First-principles data

Crystal	System	Functional	Remark	Result
one NH3 molecule on free-standing monolayer h-BN with a ten-atom hole (two fused rings) whose 8 rim atoms each carry one H	the relaxed defect's two sides differ, and one is called the upper, at the transition state for passing through	r²SCAN+rVV10	a lower path may be missing	guest harmonic frequency ω (7th highest mode, fixed sheet) 272 cm⁻¹; guest harmonic frequency ω (8th highest mode, fixed sheet) 231 cm⁻¹; guest harmonic frequency ω (9th highest mode, fixed sheet) 206 cm⁻¹; guest harmonic frequency ω (10th highest mode, fixed sheet) 102 cm⁻¹; magnitude of the imaginary frequency along the path for a fixed sheet 127 cm⁻¹
one F atom on free-standing monolayer h-BN with a four-atom hole (one N and its three neighbours) whose 6 rim atoms are replaced by O	at the transition state for passing through	r²SCAN+rVV10	-	highest harmonic normal-mode frequency of the guest with all host atoms fixed 204 cm⁻¹; ω_harm of the guest (2nd highest mode, fixed sheet) 142 cm⁻¹
one Br atom on free-standing graphene with a single C vacancy	where it lands	r²SCAN+rVV10	within the noise	3rd highest harmonic normal-mode frequency of the guest with all host atoms frozen 88 cm⁻¹
one Ne atom on free-standing monolayer h-BN with a triangular nine-atom hole (six B and three N) whose 9 rim atoms each carry one H	at the transition state for passing through	r²SCAN+rVV10	within the noise	ω_harm of the guest (2nd highest mode, fixed sheet) 61 cm⁻¹; real wavenumber along the path with the sheet held still 28 cm-1
NH3/porous graphene (one molecule, free-standing sheet, one C6 ring removed, 6 rim atoms with one H each)	transition-state structure for through-plane transport	r²SCAN+rVV10	-	guest harmonic frequency ω (7th highest mode, fixed sheet) 571 cm⁻¹; guest harmonic frequency ω (8th highest mode, fixed sheet) 444 cm⁻¹; guest harmonic frequency ω (9th highest mode, fixed sheet) 408 cm⁻¹; guest harmonic frequency ω (10th highest mode, fixed sheet) 278 cm⁻¹; guest harmonic frequency ω (11th highest mode, fixed sheet) 266 cm⁻¹; magnitude of the imaginary frequency along the path for a fixed sheet 186 cm⁻¹
one O atom on free-standing monolayer 1H-MoS2 with O in place of one S of the upper face	transition-state structure for through-plane transport	r²SCAN+rVV10	bonds of the sheet break open; changing places with one of the sheet's atoms may be far easier	highest harmonic normal-mode frequency of the guest with all host atoms fixed 721 cm⁻¹; ω_harm of the guest (2nd highest mode, fixed sheet) 519 cm⁻¹; harmonic wavenumber of the guest with the sheet held still (3rd highest mode, negative if imaginary) -300 cm-1
one B atom on free-standing monolayer h-BN with a single N vacancy	the relaxed defect's two sides differ, and one is called the upper, at the transition state for passing through	r²SCAN+rVV10	changing places with one of the sheet's atoms may be far easier	highest harmonic normal-mode frequency of the guest with all host atoms fixed 1100 cm⁻¹; ω_harm of the guest (2nd highest mode, fixed sheet) 1084 cm⁻¹; 3rd highest harmonic normal-mode frequency of the guest with all host atoms frozen 381 cm⁻¹
single N atom on a pristine freestanding 1H-WS2 monolayer	atom at the site where it lands	r²SCAN+rVV10	within the noise	harmonic wavenumber of the guest with the sheet held still (3rd highest mode, negative if imaginary) -35 cm-1
one Kr atom on free-standing graphene with a six-atom hole (one ring)	transition-state structure for through-plane transport	r²SCAN+rVV10	-	highest harmonic normal-mode frequency of the guest with all host atoms fixed 108 cm⁻¹; ω_harm of the guest (2nd highest mode, fixed sheet) 106 cm⁻¹
isolated H atom on a suspended pristine bilayer of hexagonal SiO2	transition-state structure for through-plane transport	r²SCAN+rVV10	-	highest harmonic normal-mode frequency of the guest with all host atoms fixed 418 cm⁻¹; ω_harm of the guest (2nd highest mode, fixed sheet) 401 cm⁻¹; harmonic wavenumber of the guest with the sheet held still (3rd highest mode, negative if imaginary) -274 cm-1
atomic bromine (one atom) on a freestanding monolayer h-BN nanosheet with a single B-site vacancy	atom at the site where it lands	r²SCAN+rVV10	-	highest harmonic normal-mode frequency of the guest with all host atoms fixed 256 cm⁻¹; ω_harm of the guest (2nd highest mode, fixed sheet) 106 cm⁻¹
one H2 molecule on free-standing monolayer 1H-MoS2 with two S vacancies, one in each face and as close as they can be	transition-state structure for through-plane transport	r²SCAN+rVV10	the gas bonds to the opening on its way, and may stay there; the molecule splits and forms again on the way; the molecule can also react with the sheet	highest harmonic normal-mode frequency of the guest with all host atoms fixed 3656 cm⁻¹; ω_harm of the guest (2nd highest mode, fixed sheet) 992 cm⁻¹; 3rd highest harmonic normal-mode frequency of the guest with all host atoms frozen 595 cm⁻¹; guest harmonic frequency ω (4th highest mode, fixed sheet) 524 cm⁻¹; guest harmonic frequency ω (5th highest mode, fixed sheet) 429 cm⁻¹; magnitude of the imaginary frequency along the path for a fixed sheet 659 cm⁻¹
atomic helium (one atom) on a freestanding monolayer h-BN nanosheet with a single N-site vacancy	at the permeation transition state, relaxed defect with two inequivalent sides, one labeled upper	r²SCAN+rVV10	-	highest harmonic normal-mode frequency of the guest with all host atoms fixed 1143 cm⁻¹; ω_harm of the guest (2nd highest mode, fixed sheet) 572 cm⁻¹; magnitude of the imaginary frequency along the path for a fixed sheet 396 cm⁻¹
one Ar atom on free-standing monolayer h-BN with a six-atom hole (one ring) whose 6 rim atoms each carry one H	transition-state structure for through-plane transport	r²SCAN+rVV10	-	highest harmonic normal-mode frequency of the guest with all host atoms fixed 214 cm⁻¹; ω_harm of the guest (2nd highest mode, fixed sheet) 200 cm⁻¹
one H2O molecule on free-standing pristine monolayer InSe	transition-state structure for through-plane transport	r²SCAN+rVV10	bonds of the sheet break open	highest harmonic normal-mode frequency of the guest with all host atoms fixed 3658 cm⁻¹; ω_harm of the guest (2nd highest mode, fixed sheet) 2502 cm⁻¹; 3rd highest harmonic normal-mode frequency of the guest with all host atoms frozen 1496 cm⁻¹; guest harmonic frequency ω (4th highest mode, fixed sheet) 817 cm⁻¹; guest harmonic frequency ω (5th highest mode, fixed sheet) 620 cm⁻¹; guest harmonic frequency ω (6th highest mode, fixed sheet) 472 cm⁻¹
one Kr atom on free-standing monolayer h-BN with a ten-atom hole (two fused rings) whose 8 rim atoms each carry one H	at the permeation transition state, relaxed defect with two inequivalent sides, one labeled upper	r²SCAN+rVV10	within the noise	ω_harm of the guest (2nd highest mode, fixed sheet) 79 cm⁻¹; magnitude of the imaginary frequency along the path for a fixed sheet 37 cm⁻¹
one He atom on free-standing monolayer 1H-WS2 with one S vacancy in the upper face	at the transition state for passing through	r²SCAN+rVV10	-	highest harmonic normal-mode frequency of the guest with all host atoms fixed 1014 cm⁻¹; ω_harm of the guest (2nd highest mode, fixed sheet) 903 cm⁻¹
one S atom on freestanding O-doped porous graphene (one C₆ ring removed, O substituting for the 6 rim atoms)	atom at the site where it lands	r²SCAN+rVV10	-	highest harmonic normal-mode frequency of the guest with all host atoms fixed 401 cm⁻¹; ω_harm of the guest (2nd highest mode, fixed sheet) 229 cm⁻¹; 3rd highest harmonic normal-mode frequency of the guest with all host atoms frozen 211 cm⁻¹